DFT results

Ba2Cu3 in #166 by r²SCAN → Ba 5p orbital occupancy per atom 6.0, occupied Ba 5p band centre relative to E_F -13.96 eV, Cu 3d orbital occupancy per atom 9.9, occupied Cu 3d band centre relative to E_F -2.79 eV
NaAlAs2O7 in #14 by r²SCAN → O 2p orbital occupancy per atom 5.0, normalized first moment of the occupied O 2p projected density of states about the VBM -2.61 eV
Ce3Ga in #221 by r²SCAN → Ce 5d orbital occupancy per atom 2.3, occupied Ce 5d band centre relative to E_F -1.30 eV, Ce 4f orbital occupancy per atom 1.1, occupied Ce 4f band centre relative to E_F -0.45 eV, Ga 4s orbital occupancy per atom 1.1, occupied Ga 4s band centre relative to E_F -5.82 eV
Ti2BiS in R-3m by r²SCAN → S 3p orbital occupancy per atom 4.5, occupied S 3p band centre relative to E_F -6.28 eV
Ti4SnC2S in #187 by r²SCAN → Ti 3d orbital occupancy per atom 2.9, occupied Ti 3d band centre relative to E_F -2.91 eV, Sn 5s orbital occupancy per atom 1.5, occupied Sn 5s band centre relative to E_F -7.85 eV, Sn 5p orbital occupancy per atom 2.9, occupied Sn 5p band centre relative to E_F -3.61 eV
Ta2MnCo9 in #123 by r²SCAN → Ta 5d orbital occupancy per atom 4.1, occupied Ta 5d band centre relative to E_F -3.42 eV, Mn 3d orbital occupancy per atom 5.8, occupied Mn 3d band centre relative to E_F -2.26 eV, Co 3d orbital occupancy per atom 7.8, occupied Co 3d band centre relative to E_F -2.33 eV
Pd5Zn in C2/m by r²SCAN → Pd 4d orbital occupancy per atom 9.4, occupied Pd 4d band centre relative to E_F -2.51 eV, Zn 3d orbital occupancy per atom 10, occupied Zn 3d band centre relative to E_F -6.97 eV
BaCo2Ge2 in #70 by r²SCAN → Ba 5p orbital occupancy per atom 6.0, occupied Ba 5p band centre relative to E_F -13.42 eV, Co 3d orbital occupancy per atom 8.0, occupied Co 3d band centre relative to E_F -1.91 eV, Ge 4s orbital occupancy per atom 1.6, occupied Ge 4s band centre relative to E_F -8.87 eV
YScV2O8 in I-4m2 by r²SCAN → Y 4d orbital occupancy per atom 1.1, normalized first moment of the occupied Y 4d projected density of states about the VBM -2.68 eV, Sc 3d orbital occupancy per atom 1.1, normalized first moment of the occupied Sc 3d projected density of states about the VBM -2.57 eV, V 3d orbital occupancy per atom 2.9, normalized first moment of the occupied V 3d projected density of states about the VBM -3.12 eV
NbVRu2Sb2 in #6 by r²SCAN → Nb 4d orbital occupancy per atom 4.1, normalized first moment of the occupied Nb 4d projected density of states about the VBM -2.24 eV, V 3d orbital occupancy per atom 3.8, normalized first moment of the occupied V 3d projected density of states about the VBM -1.48 eV, Ru 4d orbital occupancy per atom 7.5, normalized first moment of the occupied Ru 4d projected density of states about the VBM -2.51 eV
ordered In0.25Ga0.75 in #225 by r²SCAN → Ga 4p orbital occupancy per atom 1.7, occupied Ga 4p band centre relative to E_F -4.04 eV
Ca3IrAl3Ge2 in P-62m by r²SCAN → Ir 5d orbital occupancy per atom 8.3, occupied Ir 5d band centre relative to E_F -2.29 eV, Al 3p orbital occupancy per atom 2.3, occupied Al 3p band centre relative to E_F -3.08 eV, Ge 4s orbital occupancy per atom 1.5, occupied Ge 4s band centre relative to E_F -8.13 eV
Pd12AlSn3 in #123 by r²SCAN → Sn 5p orbital occupancy per atom 2.4, occupied Sn 5p band centre relative to E_F -4.19 eV
Y2Ni5Pt5 in #47 by r²SCAN → Y 4d orbital occupancy per atom 2.0, occupied Y 4d band centre relative to E_F -3.09 eV, Ni 3d orbital occupancy per atom 8.8, occupied Ni 3d band centre relative to E_F -1.81 eV, Pt 5d orbital occupancy per atom 9.0, occupied Pt 5d band centre relative to E_F -3.48 eV
Sc2ZrRh3Ge3 in Amm2 by r²SCAN → Ge 4s orbital occupancy per atom 1.3, occupied Ge 4s band centre relative to E_F -9.47 eV, Ge 4p orbital occupancy per atom 3.1, occupied Ge 4p band centre relative to E_F -3.40 eV
EuOs4B4 in #86 by r²SCAN → Eu 5d orbital occupancy per atom 1.8, occupied Eu 5d band centre relative to E_F -3.51 eV, Eu 4f orbital occupancy per atom 6.7, occupied Eu 4f band centre relative to E_F -0.55 eV, Os 5d orbital occupancy per atom 6.8, occupied Os 5d band centre relative to E_F -3.53 eV